First-principles data

compound & case & method & remark & result \\
\hline
near-interface V_O–H defect in the Al2O3/GaN(0001) stack & amorphous Al2O3 on GaN(0001) (Ga face), interface no. 1, 2.7 Å from the interface into the Al2O3 & r²SCAN & one site in one model; the passivant doesn't stay bonded at the defect; includes a wider rearrangement of the stack; its depth differs with its charge; the same calculation in HSE06 missed its lab check & +3/+1 CTL relative to the GaN VBM 1.58 eV \\
nitrogen dangling bond with two Si neighbours and one Ga neighbour plus an added F atom, near the interface of Si3N4 grown on the polar faces of GaN & amorphous Si3N4 on GaN(0001) (Ga face), interface no. 1, 1.1 Å from the interface into the Si3N4 & HSE06 & one site in one model; the glass itself may hold the carrier; a lower structure may be missing; the passivant doesn't stay bonded at the defect; the defect moves or rebonds away from this site; a nearby site is lower; a lower state of another sort isn't counted; this method missed its lab check & 0/-1 CTL relative to the GaN VBM 0.65 eV \\
an O vacancy near the interface of Al2SiO5 on GaN(0001) & 3.7 Å into the amorphous Al2SiO5 from interface 2, the N face, (000-1), of GaN against Al2SiO5, at a site bonded to 1 Al + 1 Si & HSE06 & one site in one model; a metastable level; includes a wider rearrangement of the stack; not converged with the cell's size; this method missed its lab check & +1/0 CTL relative to the GaN VBM 2.73 eV; thermodynamic transition level (+1/0), energy below the conduction band edge of GaN 0.48 eV; (+1/0) charge transition level above the VBM of amorphous Al2SiO5 3.63 eV; Ec − E(+1/0), amorphous Al2SiO5 2.09 eV \\
near-interface Ga dangling bond (3 × N back bonds) with SH added, SiO2 on polar GaN faces & 0.6 Å inside GaN from interface 1, SiO2/GaN on the (0001) Ga face & TASK & one site in one model; a metastable level in HSE06; a lower structure may be missing; the passivant also bonds to other atoms; a nearby site is lower; a lower state of another sort isn't counted; its depth differs with its charge; the same calculation in HSE06 missed its lab check & +2/+1 CTL relative to the GaN VBM 0.28 eV \\